| formula | symmetry | theory | result |
|---|---|---|---|
| RbScTe2 | #194 | r²SCAN+rVV10 | calculated VBM–CBM gap 1.14 eV |
| LaPdPtGe2 | #129 | r²SCAN | real dielectric function ε1(633 nm) -3.4; imaginary part of the dielectric function at 633 nm 12 |
| SrCaMgGa | #216 | r²SCAN | CIELAB lightness L* 84; CIELAB red-green coordinate a* -3; colour coordinate b* -3; C*ab 4 |
| V2Co9Al | #123 | r²SCAN | vanadium 3d occupation number per atom 3.9; V 3d-band center vs. EF (occupied states) -2.87 eV; cobalt 3d occupation number per atom 7.8; Co 3d-band center vs. EF (occupied states) -2.56 eV; aluminum 3p occupation number per atom 2.5; Al 3p-band center vs. EF (occupied states) -4.43 eV |
| La7GeP5 | #63 | r²SCAN+rVV10 | lanthanum 5d occupation number per atom 2.0; lanthanum 4f occupation number per atom 0.1; La 4f-band center vs. EF (occupied states) -1.86 eV; germanium 4s occupation number per atom 1.4; Ge 4s-band center vs. EF (occupied states) -7.51 eV; germanium 4p occupation number per atom 3.1 |
| Heusler Ni2TiGa | #225 | r²SCAN | small-sphere absorption in water over the 400–700 nm range 9.7 μm²/μm³; small-sphere absorption in water over the 700–1350 nm range 7.0 μm²/μm³ |
| InMoO4 | C2/c | r²SCAN+U | Mo–O nearest-neighbor distance 1.86 Å; In–O nearest-neighbor distance 2.16 Å |
| half-Heusler NbRuSb | #216 | r²SCAN | energy separation between the two highest valence bands 0.00 eV |